Calculations on gaseous IrH3⁻ (doublet, anion of: iridium trihydride) with ωB97X-D3(BJ) yield a center-to-ligand d_min(Ir–H) of 1.589 Å, a center-to-ligand d_max(Ir–H) of 1.751 Å, a smallest angle subtended at iridium by two bonded hydrogen atoms of 64 deg and a largest H–Ir–H bond angle of 148 deg.